compound, symmetry, system, method, remark, result
MgOBr, C2/m, -, MACE-MPA-0+D3(BJ) (machine-learned potential), -, lowest zone-center optical phonon frequency (negative if imaginary) 48.52 1/cm
Ti2AlAg, P4/mmm, -, r2SCAN, "doubtful: a missing or small moment may come from starting with too little spin, or none", lowest zone-center optical phonon frequency (negative if imaginary) 158.3 1/cm
Cd5S2SeTe2, I-4m2, -, Stillinger-Weber (force field), -, lowest zone-center optical phonon frequency (negative if imaginary) 50.23 1/cm
SiGe, P-6m2, +2.4% shear deformation between [0001] and [11-20], PBEsol, -, lowest zone-center optical phonon frequency (negative if imaginary) 60.03 1/cm
β-ZnMoO4, -, -, HSE06, -, lowest zone-center optical phonon frequency (negative if imaginary) 81.07 1/cm
MgCu2GeSe4, I-42m, [001] axis strained uniaxially by +1.5%, PET-OMat-S (machine-learned potential), -, lowest zone-center optical phonon frequency (negative if imaginary) 59.19 1/cm
ZrSe2Br2, C2/m, ε_biax = -1.2% in the (001) plane, rVV10, -, lowest zone-center optical phonon frequency (negative if imaginary) 53.43 1/cm
La2PdCuGe2, P-6m2, at 6 GPa, PBEsol, -, lowest zone-center optical phonon frequency (negative if imaginary) -36.11 1/cm
NaRhTe2, R-3m, -, PET-OMat-S (machine-learned potential), -, lowest zone-center optical phonon frequency (negative if imaginary) 77.16 1/cm; Tr(κL)/3 at 300 K 1.775 W/mK; κph(300 K) perpendicular to the c axis 2.393 W/mK; lattice thermal conductivity κL along c at 300 K 0.540 W/mK; mean κ_lat of the monoisotopic crystal at T = 300 K 1.784 W/mK
Ga5P3Se3, Pmm2, -, PET-OMAD-S (machine-learned potential), -, lowest zone-center optical phonon frequency (negative if imaginary) 44.94 1/cm; Tr(κL)/3 at 300 K 8.022 W/mK; mean κ_lat of the monoisotopic crystal at T = 300 K 8.391 W/mK
Ga4AsBi3, I-42m, at the lattice parameters of Ga4AsSb3, SevenNet-0 (machine-learned potential), -, lowest zone-center optical phonon frequency (negative if imaginary) 42.44 1/cm
chalcopyrite-type ZnGeP2, -, -, PET-OMAD-S+D3(BJ) (machine-learned potential), -, lowest zone-center optical phonon frequency (negative if imaginary) 88.96 1/cm